Q: What does r2SCAN with the gap of HSE06, with independent particles give for CaAgI3 in C2/c, #15?
A: The film k at 193 nm is 1.12 and the film n at 193 nm is 2.25.

Task: estimate the DFT (r2SCAN) result for the (10-10) surface of Ti2SnO6 in P321, #150.
Answer: surface energy per unit area 1.26 J m-2

Task: estimate the r2SCAN+U result for V2SiO5 in P-1.
Answer: net magnetic moment μ 0.00 Bohr magnetons per atom

Task: estimate the DFT (r2SCAN) result for NiBe6 in R-3, #148.
Answer: shear elastic modulus 63 GPa and tensile modulus 164 GPa

Q: What does a learned potential, harmonic, on a structure that the potential relaxed and DFT didn't give for WO2(SeO3) in P2_1/m, #11?
A: The lowest zone-center optical phonon frequency (MLIP, imaginary shown as negative) is 51 cm⁻¹, the highest zone-centre mode wavenumber from an ML force field neglecting LO/TO splitting is 1023 cm⁻¹, the lowest phonon frequency at cell-doubling wavevectors from a machine-learning potential (negative if imaginary) is -61 cm⁻¹, the frequency of the most unstable phonon mode with a machine-learned interatomic potential (negative, or 0 if all modes are stable) is -61 cm⁻¹ and the highest phonon wavenumber calculated with a machine-learning force field is 1042 cm⁻¹.

Task: estimate the r2SCANh result for Ga2Se5 in Pnnm, #58 (remark: without LO-TO splitting).
Answer: highest Γ-point phonon frequency 300 cm⁻¹

Task: estimate the DFT (r2SCAN) result for TiSiO4 in I41/amd (no spin).
Answer: K0 248 GPa

Task: estimate the hybrid DFT (HSE06) result for ZnBe2V2O8 in P-3, #147 (temperature: 300).
Answer: phonon thermal conductivity in the direction of highest conductivity at 300 K from HSE06 Boltzmann transport calculations 6.49 W/(m K), directionally averaged lattice thermal conductivity κL of the isotopically pure crystal at 300 K from the HSE06 phonon BTE 6.10 W/(m K), τ_4ph⁻¹/τ_tot⁻¹ for heat-carrying phonons at T = 300 K (HSE06, Boltzmann equation) 11.3 %, Λ50 at 300 K (phonon BTE, HSE06) 18.9 nm, BTE-calculated a-axis lattice thermal conductivity κL at T = 300 K at the HSE06 level 6.49 W/(m K) and HSE06 phonon thermal conductivity in the b direction at 300 K from Boltzmann transport theory 6.49 W/(m K)